Hf2As (I4/mmm, No. 139); r²SCAN; crystal density 12.28 g/cm^3; average nearest-neighbor distance 2.876 Å; lattice parameter along the a axis 3.488 Å; c lattice constant 9.602 Å; average distance from the As site to its 10 nearest neighbors 2.965 Å
Zr3Ge3Ta2C2 (Fmmm, No. 69); r²SCAN; crystal density 8.744 g/cm^3; average nearest-neighbor distance 2.304 Å; lattice parameter along the a axis 7.880 Å; cell length b 8.907 Å; c lattice constant 9.497 Å; average distance d_avg from Zr to the 2 nearest atoms 2.244 Å
Na2BeGeSe3S (P1, No. 1); r²SCAN; crystal density 3.557 g/cm^3; average nearest-neighbor distance 2.345 Å; shortest Na–neighbor distance in the first coordination shell 2.755 Å
Co5Al4Pb (P4/mmm, No. 123); PBEsol; crystal density 8.202 g/cm^3; average nearest-neighbor distance 2.490 Å; lattice parameter along the a axis 2.870 Å; c lattice constant 14.99 Å; average distance from the Pb site to its 8 nearest neighbors 2.788 Å
Ta3NbRu2 (Amm2, No. 38); r²SCAN; crystal density 14.06 g/cm^3; average nearest-neighbor distance 2.746 Å; lattice parameter along the a axis 4.504 Å; cell length b 4.504 Å; c lattice constant 9.756 Å; average distance d_avg from Ta to the 14 nearest atoms 2.965 Å
Ag2PbSnCl6 (R3, No. 146); r²SCAN; crystal density 4.473 g/cm^3; average nearest-neighbor distance 2.674 Å; lattice parameter along the a axis 7.269 Å; c lattice constant 18.36 Å; average distance d_avg from Ag to the 6 nearest atoms 2.783 Å
Pb2S3 (R-3m, No. 166); r2SCAN+rVV10; crystal density 6.943 g/cm^3; average nearest-neighbor distance 2.762 Å; lattice parameter along the a axis 4.022 Å; c lattice constant 26.15 Å; average distance from the Pb site to its 6 nearest neighbors 2.828 Å
In2SeBr4 (I4/mmm, No. 139); HSE06; crystal density 4.104 g/cm^3; average nearest-neighbor distance 2.846 Å; lattice parameter along the a axis 7.629 Å; c lattice constant 8.736 Å; mean nearest-neighbour (NN) separation for bromine 2.595 Å
V4IrAu (P4/mmm, No. 123); PBEsol; crystal density 11.88 g/cm^3; average nearest-neighbor distance 2.563 Å; lattice parameter along the a axis 3.020 Å; c lattice constant 9.088 Å; mean distance between the V site and its first-shell neighbors 2.738 Å
Hf6CO2 (P-31m, No. 162); r²SCAN; crystal density 13.22 g/cm^3; average nearest-neighbor distance 2.250 Å; lattice parameter along the a axis 5.606 Å; c lattice constant 5.144 Å; average distance from the Hf site to its 3 nearest neighbors 2.271 Å
Ba6BiSb2Br3 (C2/m, No. 12); r²SCAN; crystal density 4.869 g/cm^3; average nearest-neighbor distance 3.461 Å; lattice parameter along the a axis 8.736 Å; cell length b 15.13 Å; c lattice constant 8.349 Å; cell angle beta (conventional cell) 110.4 °
PdGa2S4 (C2/m); rVV10; crystal density 4.168 g/cm^3; average nearest-neighbor distance 2.353 Å; lattice parameter along the a axis 6.509 Å; cell length b 3.752 Å; c lattice constant 12.21 Å; cell angle beta (conventional cell) 90.21 °